First-principles data

cubic Bi₄Au₃Y₃ [I4̄3d, no. 220] by r²SCAN -> magnetic moment 0.00 μB/atom